{"formula": "CuYMg", "sg": "P-62m, no. 189", "case": "Y-site Lu (Lu_Y), 5.56% Lu doping", "xc": "LDA", "DOS within ~0.4 eV of EF [states/eV per atom]": 0.866}
{"formula": "tetragonal BaO2", "sg": "I4/mmm", "case": "(100) surface, 3.8 Å film", "xc": "HSE06", "E_surf [J/m²]": 0.69}
{"formula": "Co7Ti4Ge6", "sg": "Im-3m, no. 229", "case": "Co-site Si (Si_Co) (6-fold site), site fraction 1/14", "xc": "r2SCAN", "lattice parameter along the a axis [Å]": 7.649, "mean distance between the dopant and its 6 nearest neighbours [Å]": 2.474, "volume change per atom [%]": 2.245}
{"formula": "V2Mo2S3Te5", "sg": "P3m1, no. 156", "case": "neutral vanadium on the Te site (site 5 of 5), 36-atom simulation cell, with respect to the elemental phases", "xc": "rVV10", "formation energy E_f [eV]": 1.73}
{"formula": "beta-sodium gallate(010) surface", "case": "t_film = 7.2 Å", "xc": "r2SCAN+rVV10", "E_surf [J/m²]": 1.38}
{"formula": "Sr2Pt2InSn3", "sg": "Cm", "case": "(010) surface, 11.1 Å film", "xc": "HSE06", "calculated bandgap [eV]": 0.00}
{"formula": "WTaN2", "sg": "P3m1, no. 156", "xc": "MACE-MPA-0 (machine-learned potential)", "formation energy from the elements [eV per atom]": -0.48}
{"formula": "Ga2Se2Te", "sg": "I41md", "case": "P substituting for Se, 1 in 12", "xc": "MACE-MPA-0 (machine-learned potential)", "substitution energy [eV]": 1.24}
{"formula": "Cs2AgCoCl6", "sg": "P-3m1", "xc": "rSCAN", "remark": "doubtful: it includes the strain energy of another functional's geometry", "formation energy from the elements [eV per atom]": -1.40}
{"formula": "Ta3CSe3", "case": "free-standing 2D crystal", "xc": "HSE06", "ionization potential [eV]": 4.88}
{"formula": "lithium aluminum selenide(010) surface", "sg": "Pna21, no. 33", "case": "t_film = 4.1 Å", "xc": "revTPSS", "electron affinity χ [eV]": 2.99}
{"formula": "Ga4Pt5Ba2", "sg": "Fmmm, no. 69", "case": "Ga-site Cd (Cd_Ga), site fraction 1/12", "xc": "OFR2", "remark": "doubtful: it includes the strain energy of another functional's geometry", "substitution energy [eV]": 0.81}
{"formula": "CuCo2Ti3", "case": "(110)-oriented slab, ~8 Å thick, outermost Co replaced by Ir", "xc": "LDA", "remark": "doubtful", "WF [eV]": 3.90}
{"formula": "AlZn2MgCa(100) surface", "sg": "I-4m2, no. 119", "case": "t_film = 12.6 Å", "xc": "PBEsol", "E_surf [J/m²]": 1.02}
{"formula": "MnKTe2(100) surface", "sg": "I-4m2, no. 119", "case": "t_film = 10.7 Å", "xc": "LDA", "WF [eV]": 3.76}
{"formula": "TaAlCu4", "sg": "F-43m", "xc": "WC", "DOS within ~0.4 eV of EF [states/eV per atom]": 0.704}